[PET-OMat-S (machine-learned potential)] Ag2AuCu5 in Amm2, at 10 GPa: atomic volume = 13.2 A^3/atom
[r2SCAN+D3(BJ)] BiSb3S3 in R-3m: unit-cell parameter a = 4.062 Å, cell length c = 79.25 Å, crystal density = 5.898 g cm⁻³, mean nearest-neighbor separation = 2.779 Å, shortest bond length from S to its first coordination sphere = 2.709 Å, longest S bond length in the first coordination shell = 2.989 Å
[rVV10] InBiSe2 in R3m, +1.5% uniaxial strain along [1-100], other dimensions held: conduction-band effective mass = 0.15 m_e
[DFT (PBEsol)] MnNiTe2O8 in P-3m1, on the lattice of MnNiSe2O8: total magnetic moment per atom = 0.58 μ_B/atom
[DFT (PBEsol)] Na2ScBiSe2S2 in P2/m, +0.5% biaxial strain in the (001) plane: calculated bandgap = 1.53 eV
[PET-OMat-S (machine-learned potential)] La4Ir3Cu in Pmm2: atomic volume = 24.5 A^3/atom
[MACE-MPA-0 (machine-learned potential)] K2FeSe2O6 in R-3m: bulk modulus = 50 GPa
[MACE-MPA-0 (machine-learned potential)] Sc2LiCu2 in I4/mmm: bulk modulus = 55 GPa
[DFT (PBEsol)] ScInTeS5 in P1: harmonic mean of the directional hole effective masses = 1.488 m_e
[DFT (PBEsol)] Co2FeNi6 in C2/m: total magnetic moment per atom = 1.09 μ_B/atom
[r2SCAN+SOC] Zn2GaMg in Pmma, -2% uniaxial strain along [001]: density of states within about 0.2 eV of the Fermi energy = 0.288 states/eV per atom
[HSE06 hybrid DFT] MgIrCuZn in Pmmm (remark: doubtful: it includes the strain energy of another functional's geometry): ΔHf = -0.28 eV per atom